Calculated properties

loss of the cyclic CCHCHCHCH ligand from adsorbed Ru(cyclo-CCHCHCHCH) to the Ru(10-11) surface, leaving Ru* was studied in harmonic transition-state theory on optB88-vdW//rev-vdW-DF2 (remark: the same calculation in rev-vdW-DF2 missed its lab check on barriers), where its log10 of the forward rate constant in s⁻¹ (200 °C) equals 6.5, its log10 of the forward rate constant in s⁻¹ (300 °C) equals 7.7, its log10 of the forward rate constant in s⁻¹ (400 °C) equals 8.5 and its log10 of the backward rate constant in s⁻¹ (300 °C, per site at unit coverages) equals 7.6.
Within harmonic transition-state theory on RPBE//rev-vdW-DF2, *CHC(O)CC(C)O → *CC(O)CC(C)O + *H over Mo(321) is found to have a log10 of the forward rate constant in s⁻¹ (200 °C) of 4.4, a log10 of the forward rate constant in s⁻¹ (300 °C) of 6.0, a log10 of the forward rate constant in s⁻¹ (400 °C) of 7.1 and a log10 of the backward rate constant in s⁻¹ (300 °C, per site at unit coverages) of 5.1.